Simulation summary

compound & case & functional & remark & equilibrium trap charge state with EF at Ev of a-InGaZnO4 [e] & equilibrium defect charge in the n-type limit, EF = EC of amorphous InGaZnO4 [e] \\
\hline
O-deficient site (V_O) with 2 H added, close to the a-SiO2/a-InGaZnO4 interface & 6.3 Å into the amorphous InGaZnO4 from interface 2 & HISS & one site in one model; shallow levels aren't counted; the passivant doesn't stay bonded at the defect; includes a wider rearrangement of the stack; its depth differs with its charge & 4 & 2 \\